Relaxed structures from a DFT study of Cd on Ga's site at the Ga core of the 90° Shockley partial in GaAs (F-43m)

They can include metastable forms and reference structures, such as a clean host or a free molecule. Learned potentials proposed many of the starting structures, and made any amorphous part.

The defect in the dipole's cell (As288CdGa287, charge +1), relaxed in r2SCAN:
576
Lattice="19.6274 -19.6999 0.0151 21.968 19.6999 -0.0305 0 0 16.0337" pbc="T T T"
As 20.44 -16.826 0.015
Ga 22.73 -15.996 0.018
As 15.681 -13.537 0.015
As 22.625 -13.539 0.012
Ga 18.002 -12.715 0.015
Ga 24.905 -12.676 0.006
As 10.979 -10.26 0.025
As 17.969 -10.255 0.01
As 24.877 -10.232 0.002
Ga 20.289 -9.438 0.008
As 20.324 -6.978 0.005
As 27.198 -6.977 -0.001
Ga 15.699 -6.163 0.002
Ga 22.64 -6.153 0.002
Ga 29.504 -6.195 0.018
Ga 8.603 -6.121 0.022
As 8.52 -3.661 0.02
As 15.829 -3.701 0
As 22.763 -3.692 -0.002
As 29.562 -3.738 0.011
Ga 3.825 -2.865 0.021
Ga 18.19 -2.879 -0.003
As 18.525 -0.43 0
Ga 1.125 0.416 0.027
Ga 8.072 0.401 0.033
Ga 14.38 0.661 0.023
As 35.447 2.823 0.006
As 21.134 2.873 -0.007
Ga 16.614 3.743 -0.01
Ga 23.47 3.713 -0.008
Ga 37.76 3.706 -0.008
As 30.6 6.103 0.032
As 16.686 6.18 0
As 23.578 6.166 -0.003
Ga 18.993 6.983 -0.006
Ga 25.911 6.979 0.003
Ga 32.939 6.952 0.002
As 12.133 9.42 -0.012
As 19.016 9.431 0.001
As 25.947 9.439 0
Ga 14.429 10.212 0.025
Ga 21.317 10.262 -0.006
Ga 28.274 10.261 0.013
As 21.283 12.718 -0.008
As 28.253 12.726 -0.002
Ga 16.69 13.466 -0.009
Ga 23.588 13.544 -0.009
As 23.485 15.999 -0.018
Ga 18.853 16.798 -0.018
As 3.476 -0.413 0.087
Ga 30.587 3.618 0.086
As 14.405 12.649 0.068
Ga 31.873 -3.014 0.215
As 32.432 -0.625 0.725
As 34.726 -0.617 1.743
Cd 11.126 0.594 1.744
As 12.197 -3.591 1.868
As 28.791 -0.473 1.947
Ga 24.328 0.431 1.929
As 16.987 -16.819 2.014
Ga 19.292 -15.988 2.019
As 19.172 -13.536 2.015
As 26.046 -13.505 1.993
Ga 14.472 -12.753 2.02
Ga 21.477 -12.717 2.013
As 14.466 -10.272 2.014
As 21.439 -10.261 2.009
As 28.299 -10.237 1.992
Ga 30.612 -9.5 2.002
Ga 9.814 -9.403 2.034
Ga 16.8 -9.443 2.017
Ga 23.739 -9.432 2.009
As 30.605 -7.074 2.007
As 16.839 -6.973 2.02
As 23.768 -6.979 2.004
As 9.821 -6.913 2.024
Ga 19.176 -6.16 2.01
Ga 26.07 -6.167 2.001
Ga 12.166 -6.075 1.956
As 5.045 -3.663 2.033
As 19.304 -3.698 2.012
As 26.165 -3.711 1.996
Ga 35.108 -3.036 2.009
Ga 14.618 -2.873 1.964
Ga 21.642 -2.86 1.998
Ga 28.47 -2.929 2.012
As 15.065 -0.422 2.049
As 21.971 -0.412 1.979
Ga 17.433 0.423 1.999
Ga 39.282 0.429 1.973
As 4.25 2.871 2.005
As 17.683 2.872 1.997
As 24.632 2.876 1.984
As 10.887 3.129 1.962
Ga 34.157 3.57 2.01
Ga 20.006 3.701 1.994
Ga 27.007 3.672 1.996
Ga 6.502 3.753 1.97
Ga 13.167 3.823 2.037
As 27.085 6.139 2.001
As 34.101 6.069 1.998
As 13.268 6.243 2.002
As 20.116 6.154 2
Ga 29.434 6.94 2.043
Ga 8.692 7.035 1.955
Ga 15.569 6.994 2.014
Ga 22.43 6.989 2
As 15.58 9.427 2.025
As 22.47 9.447 2.001
As 29.459 9.425 2.018
Ga 17.871 10.243 2.008
Ga 24.787 10.274 2.002
As 17.834 12.69 2.007
As 24.767 12.735 1.998
Ga 20.12 13.525 1.997
Ga 27.088 13.573 2.005
As 20.011 15.977 1.985
Ga 22.293 16.816 1.983
As 21.971 19.272 1.987
Ga 32.89 -6.299 2.115
Ga 7.371 -2.785 2.067
Ga 4.702 0.429 2.06
As 31.708 2.771 2.139
As 32.855 -3.869 2.239
As 7.119 -0.32 2.184
Ga 31.035 0.398 2.453
As 11.791 -0.487 3.945
As 38.082 -0.431 3.915
Ga 27.646 0.408 3.9
Ga 35.698 0.413 3.881
As 20.446 -16.826 4.02
Ga 22.736 -15.996 4.025
As 15.678 -13.549 4.018
As 22.62 -13.546 4.017
Ga 18 -12.724 4.017
Ga 24.909 -12.72 4.012
As 10.98 -10.271 4.031
As 17.972 -10.265 4.014
As 24.863 -10.273 4.01
Ga 27.153 -9.464 4.002
Ga 13.304 -9.403 4.01
Ga 20.29 -9.445 4.011
As 20.327 -6.986 4.008
As 27.155 -7.033 4.005
As 13.319 -6.914 3.994
Ga 29.465 -6.329 4.011
Ga 22.639 -6.154 4.005
Ga 15.671 -6.119 4.016
Ga 8.668 -6.025 4.039
As 29.46 -3.915 4
As 36.24 -3.766 4.032
As 22.759 -3.698 3.998
As 15.759 -3.644 4.017
Ga 3.795 -2.874 4.021
Ga 11.175 -2.853 3.983
Ga 18.145 -2.858 4.004
Ga 25.073 -2.871 3.995
As 3.475 -0.418 4.008
As 18.474 -0.409 4.04
As 25.346 -0.419 3.968
Ga 1.148 0.421 3.991
Ga 20.844 0.424 3.995
As 28.146 2.83 4.023
As 14.273 2.882 3.99
As 21.138 2.873 3.994
As 35.418 2.855 3.997
As 7.566 3.007 4.014
Ga 16.575 3.694 4.011
Ga 23.477 3.705 3.989
Ga 37.757 3.694 3.98
Ga 9.81 3.904 3.994
As 16.675 6.145 4.014
As 23.588 6.165 3.998
As 9.819 6.312 3.982
Ga 32.94 6.937 4.012
Ga 12.129 7.032 4.007
Ga 18.978 6.966 4.007
Ga 25.921 6.986 4.001
As 19.01 9.416 4.007
As 12.129 9.457 4.01
As 25.965 9.455 4.002
Ga 14.438 10.203 4.039
Ga 21.309 10.253 4.006
Ga 28.297 10.293 4.014
As 21.275 12.708 4.001
As 28.302 12.776 4.006
Ga 16.691 13.484 4.019
Ga 23.578 13.534 3.998
As 23.465 15.988 3.989
Ga 18.856 16.817 3.981
As 8.69 -3.52 4.05
Ga 14.03 0.43 4.11
Ga 30.57 3.61 4.134
As 30.594 6.094 4.075
As 14.424 12.63 4.079
Ga 31.67 -3.041 4.243
Ga 8.107 0.624 4.316
As 31.155 -0.637 4.771
Ga 10.303 0.601 5.466
As 28.851 -0.619 5.759
As 34.782 -0.481 5.929
Ga 39.26 0.417 5.928
As 10.921 2.95 5.927
As 16.962 -16.829 6.018
Ga 19.274 -16.001 6.022
As 19.161 -13.546 6.023
As 26.036 -13.496 6.036
Ga 14.51 -12.712 6.022
Ga 21.468 -12.725 6.022
As 21.43 -10.269 6.018
As 14.486 -10.246 6.01
As 28.295 -10.222 6.018
Ga 30.605 -9.474 6.032
Ga 9.815 -9.409 6.036
Ga 16.815 -9.431 6.014
Ga 23.73 -9.442 6.011
As 16.852 -6.968 6.004
As 23.754 -6.992 6.011
As 30.603 -7.045 6.039
As 9.826 -6.922 6.039
Ga 19.185 -6.155 6.007
Ga 26.056 -6.194 6.01
Ga 12.179 -6.102 6.038
As 4.999 -3.703 6.022
As 19.309 -3.697 5.995
As 26.125 -3.749 6.008
Ga 28.426 -3.023 5.985
Ga 21.646 -2.862 5.999
Ga 35.082 -2.944 6.019
Ga 7.301 -2.816 6.029
As 21.968 -0.413 5.993
Ga 24.293 0.443 5.983
As 4.225 2.876 6.025
As 17.696 2.866 6.011
As 24.611 2.886 6.002
Ga 13.207 3.738 5.999
Ga 20.012 3.694 6.001
Ga 26.971 3.699 5.998
Ga 34.237 3.685 6.04
Ga 6.482 3.762 6.035
As 34.155 6.147 6.014
As 13.25 6.18 5.995
As 20.121 6.15 6.008
As 27.072 6.158 6.013
Ga 8.684 7.05 5.998
Ga 15.55 6.969 6.02
Ga 22.433 6.98 6.004
As 15.573 9.408 6.039
As 22.468 9.436 6.007
As 29.453 9.442 6.026
Ga 17.868 10.225 6.012
Ga 24.783 10.257 6.007
As 17.841 12.67 6.01
As 24.751 12.715 6.002
Ga 20.12 13.531 6.003
Ga 27.067 13.543 6.003
As 20.011 15.988 5.991
Ga 22.294 16.825 5.992
As 21.988 19.285 5.962
Ga 32.899 -6.286 6.093
As 12.237 -3.629 6.054
Ga 14.633 -2.798 6.058
As 6.757 -0.401 6.096
Ga 4.475 0.414 6.061
Ga 17.343 0.421 6.073
Ga 29.417 6.967 6.051
As 32.869 -3.853 6.173
As 14.97 -0.345 6.203
As 31.908 2.822 6.153
Ga 32.555 0.442 6.46
As 10.155 -0.4 7.726
Ga 10.807 -2.791 7.931
As 25.501 -0.414 7.925
Ga 27.897 0.422 7.892
Ga 35.939 0.388 7.884
Ga 9.859 3.786 7.949
As 20.425 -16.829 8.032
Ga 22.712 -15.995 8.034
As 15.682 -13.54 8.03
As 22.616 -13.538 8.029
Ga 18.003 -12.717 8.029
Ga 24.894 -12.671 8.023
As 10.981 -10.264 8.044
As 17.97 -10.256 8.022
As 24.872 -10.227 8.02
Ga 13.319 -9.443 8.026
Ga 20.288 -9.438 8.021
Ga 27.169 -9.41 8.017
As 13.365 -6.975 8.01
As 20.324 -6.977 8.016
As 27.195 -6.968 8.021
Ga 15.706 -6.155 8.016
Ga 22.639 -6.151 8.015
Ga 29.503 -6.193 8.036
Ga 8.593 -6.128 8.04
As 36.232 -3.793 8.006
As 8.499 -3.671 8.044
As 15.837 -3.696 8.005
As 22.761 -3.689 8.007
As 29.562 -3.736 8.029
Ga 3.81 -2.869 8.038
Ga 18.194 -2.875 8.01
Ga 25.08 -2.855 8.004
As 18.556 -0.431 8.005
As 38.237 -0.437 7.969
Ga 1.106 0.413 8.041
Ga 20.868 0.426 7.993
As 35.448 2.822 8.022
As 7.62 2.884 8.012
As 21.142 2.874 8.007
As 28.181 2.859 7.98
As 14.361 3.007 8.008
Ga 23.473 3.713 8.007
Ga 37.761 3.704 8.007
Ga 16.64 3.761 8.012
As 30.599 6.101 8.049
As 9.829 6.22 7.975
As 16.71 6.193 8.02
As 23.58 6.166 8.013
Ga 32.938 6.949 8.02
Ga 12.126 6.994 7.997
Ga 19.004 6.997 8.013
Ga 25.911 6.977 8.019
As 12.129 9.421 8.006
As 19.023 9.441 8.019
As 25.945 9.436 8.017
Ga 14.426 10.211 8.043
Ga 21.321 10.267 8.011
Ga 28.272 10.256 8.031
As 21.282 12.721 8.009
As 28.245 12.719 8.016
Ga 16.689 13.466 8.008
Ga 23.584 13.543 8.008
As 23.474 15.997 7.999
Ga 18.855 16.799 7.999
As 3.446 -0.419 8.098
Ga 7.869 0.401 8.103
Ga 30.585 3.618 8.102
As 14.404 12.649 8.085
Ga 31.874 -3.013 8.232
Ga 13.88 0.624 8.259
As 32.434 -0.625 8.743
Ga 11.646 0.618 9.323
As 34.728 -0.617 9.76
As 12.245 -3.583 9.874
Ga 24.341 0.433 9.942
As 10.965 2.938 9.926
As 16.983 -16.821 10.034
Ga 19.287 -15.988 10.039
As 19.169 -13.536 10.033
As 26.035 -13.498 10.01
Ga 14.475 -12.761 10.038
Ga 21.472 -12.714 10.032
As 14.472 -10.283 10.033
As 21.436 -10.259 10.026
As 28.297 -10.241 10.008
Ga 30.607 -9.498 10.018
Ga 16.805 -9.45 10.03
Ga 23.735 -9.427 10.026
As 30.603 -7.073 10.025
As 16.849 -6.982 10.028
As 23.764 -6.974 10.021
As 9.831 -6.907 10.037
Ga 19.182 -6.163 10.024
Ga 26.065 -6.157 10.019
Ga 12.181 -6.069 9.966
As 19.315 -3.701 10.021
As 26.16 -3.703 10.013
Ga 35.109 -3.036 10.026
Ga 21.65 -2.859 10.012
Ga 28.468 -2.927 10.028
Ga 14.682 -2.819 9.981
As 28.787 -0.47 9.962
As 15.226 -0.406 10.027
As 21.993 -0.412 9.985
Ga 17.511 0.417 10.02
Ga 39.282 0.428 9.995
As 4.227 2.872 10.021
As 17.719 2.872 10.011
As 24.635 2.879 10.001
Ga 34.157 3.568 10.027
Ga 20.023 3.704 10.014
Ga 27.009 3.674 10.013
Ga 6.475 3.762 9.981
Ga 13.201 3.834 9.974
As 27.087 6.141 10.018
As 34.101 6.066 10.015
As 13.266 6.249 10.017
As 20.127 6.157 10.017
Ga 8.688 7.029 9.966
Ga 15.57 6.993 10.022
Ga 22.436 6.991 10.018
As 15.58 9.426 10.042
As 22.471 9.447 10.018
As 29.463 9.428 10.034
Ga 17.87 10.245 10.024
Ga 24.787 10.271 10.02
As 17.833 12.691 10.024
As 24.761 12.731 10.016
Ga 20.119 13.525 10.015
Ga 27.079 13.565 10.023
As 20.009 15.978 10.004
Ga 22.289 16.816 10.003
As 21.972 19.273 10.014
Ga 9.818 -9.399 10.05
Ga 32.89 -6.299 10.132
As 5.023 -3.675 10.05
Ga 7.341 -2.8 10.088
Ga 4.624 0.423 10.093
Ga 29.436 6.942 10.06
As 6.995 -0.35 10.231
As 31.707 2.771 10.155
As 32.856 -3.869 10.257
Ga 31.033 0.398 10.468
As 11.787 -0.372 11.625
Ga 11.198 -2.764 11.929
As 38.082 -0.432 11.936
Ga 27.646 0.41 11.92
Ga 35.698 0.413 11.899
Ga 9.833 3.829 11.938
As 20.441 -16.826 12.042
Ga 22.731 -15.994 12.046
As 15.678 -13.552 12.039
As 22.615 -13.543 12.036
Ga 18 -12.725 12.036
Ga 24.903 -12.716 12.029
As 10.982 -10.271 12.047
As 17.972 -10.266 12.033
As 24.86 -10.269 12.026
Ga 27.149 -9.459 12.013
Ga 13.308 -9.408 12.023
Ga 20.289 -9.444 12.031
As 20.327 -6.986 12.027
As 27.152 -7.028 12.02
As 13.33 -6.922 11.998
Ga 29.464 -6.328 12.028
Ga 22.639 -6.152 12.024
Ga 15.687 -6.137 12.026
Ga 8.678 -6.009 12.046
As 29.458 -3.913 12.016
As 36.24 -3.768 12.05
As 15.794 -3.67 12.018
As 22.759 -3.695 12.018
As 8.708 -3.499 12.05
Ga 3.791 -2.877 12.045
Ga 18.174 -2.868 12.022
Ga 25.072 -2.866 12.015
As 18.571 -0.424 12.038
As 25.346 -0.415 11.99
Ga 1.139 0.42 12.03
Ga 14.067 0.423 11.981
Ga 20.907 0.425 12.019
As 28.147 2.832 12.041
As 14.29 2.883 11.957
As 21.153 2.877 12.016
As 35.417 2.854 12.016
As 7.559 3.006 12.005
Ga 16.585 3.696 12.003
Ga 23.487 3.71 12.011
Ga 37.757 3.692 12.001
As 16.68 6.146 12.023
As 23.595 6.169 12.016
As 9.832 6.256 11.959
Ga 32.941 6.937 12.028
Ga 12.124 7.03 12.013
Ga 18.981 6.968 12.018
Ga 25.927 6.991 12.019
As 19.011 9.418 12.023
As 12.124 9.454 12.026
As 25.97 9.459 12.02
Ga 21.309 10.254 12.022
Ga 28.302 10.3 12.03
As 21.274 12.708 12.019
As 28.31 12.784 12.02
Ga 16.689 13.483 12.036
Ga 23.576 13.533 12.017
As 23.462 15.987 12.009
Ga 18.855 16.817 12.001
As 3.462 -0.421 12.066
As 30.595 6.095 12.092
Ga 14.435 10.2 12.053
As 14.422 12.627 12.096
Ga 30.57 3.61 12.151
Ga 31.669 -3.041 12.259
Ga 8.058 0.615 12.277
As 31.154 -0.637 12.787
Ga 10.318 0.639 13.245
As 28.852 -0.619 13.778
As 34.78 -0.481 13.946
As 10.902 2.951 13.925
Ga 13.176 3.736 13.924
As 16.964 -16.829 14.039
Ga 19.276 -16 14.044
As 19.162 -13.545 14.044
As 26.041 -13.496 14.046
Ga 14.51 -12.711 14.041
Ga 21.469 -12.725 14.043
As 21.43 -10.269 14.038
As 14.485 -10.243 14.029
As 28.299 -10.231 14.015
Ga 30.606 -9.475 14.047
Ga 9.818 -9.403 14.05
Ga 16.816 -9.434 14.034
Ga 23.73 -9.441 14.03
As 16.854 -6.973 14.025
As 23.753 -6.991 14.03
As 9.83 -6.911 14.048
Ga 19.186 -6.16 14.03
Ga 26.056 -6.194 14.028
Ga 12.181 -6.087 14.02
As 5.014 -3.697 14.036
As 19.316 -3.701 14.023
As 26.125 -3.749 14.026
As 12.24 -3.603 14.011
Ga 28.425 -3.023 14.002
Ga 21.653 -2.863 14.024
Ga 35.081 -2.944 14.036
Ga 7.324 -2.815 14.036
As 15.062 -0.422 14.036
As 21.983 -0.415 14.033
Ga 17.441 0.423 14.028
Ga 24.304 0.444 14.015
Ga 39.257 0.417 13.952
As 4.241 2.88 14.038
As 17.689 2.872 14.019
As 24.616 2.887 14.025
Ga 20.015 3.698 14.019
Ga 26.975 3.702 14.018
Ga 6.501 3.763 14.042
As 34.155 6.147 14.031
As 13.246 6.177 14.003
As 20.12 6.153 14.022
As 27.075 6.161 14.031
Ga 8.692 7.038 13.973
Ga 15.546 6.966 14.023
Ga 22.435 6.982 14.02
As 22.469 9.438 14.024
As 29.456 9.447 14.042
Ga 17.867 10.222 14.027
Ga 24.786 10.26 14.023
As 17.84 12.667 14.028
As 24.757 12.719 14.019
Ga 20.119 13.529 14.021
Ga 27.074 13.548 14.018
As 20.011 15.986 14.01
Ga 22.294 16.824 14.013
As 21.983 19.283 13.994
As 30.602 -7.047 14.055
Ga 32.898 -6.287 14.109
Ga 14.65 -2.878 14.051
As 6.817 -0.397 14.134
Ga 4.518 0.422 14.095
Ga 34.236 3.686 14.057
Ga 29.42 6.971 14.068
As 15.571 9.405 14.054
As 32.868 -3.854 14.189
As 31.908 2.823 14.17
Ga 32.553 0.442 14.476
As 10.441 -0.387 15.527
Ga 10.83 -2.786 15.904
Ga 27.9 0.421 15.914
Ga 35.934 0.389 15.902
Ga 9.843 3.841 15.944
Ga 13.313 -9.429 16.038
Ga 27.176 -9.423 16.024
As 13.35 -6.955 16.017
As 36.231 -3.794 16.023
Ga 25.082 -2.858 16.025
As 25.505 -0.417 15.954
As 38.23 -0.439 15.987
Ga 20.854 0.425 16.021
As 7.64 2.876 16.019
As 28.183 2.859 15.999
As 14.26 3.041 16.015
As 9.824 6.26 15.971
Ga 12.13 6.991 16.011
